Task: estimate the DD-PBE0 on HSE06 geometries result for gold on a lattice site next to selenium on a lattice site in diamond cubic Si (space group Fd-3m) (charge +2, spin 1/2, about Cs symmetry, nucleus: Si with 3 Si at 2.32 to 2.35 Å and 1 Au at 2.41 Å, with the most spin) (remark: the isotropic part lacks core polarization).
Answer: isotropic ²⁹Si hyperfine coupling a -55.4 MHz and axial ²⁹Si hyperfine coupling b (A∥ = a + 2b) -26.9 MHz

Q: What does r2SCAN on HSE06 geometries give for a vanadium-for-silicon substitution next to interstitial hydrogen in 4H-SiC (4H polytype, charge 0, spin 1, on the quasi-cubic site of Si, about Cs symmetry, nucleus: Si with 4 C at 1.85 to 1.93 Å, 2.76 Å from the atom with the most spin) (remark: the isotropic part lacks core polarization)?
A: The isotropic ²⁹Si hyperfine coupling a is -21.1 MHz and the axial ²⁹Si hyperfine coupling b (A∥ = a + 2b) is -0.86 MHz.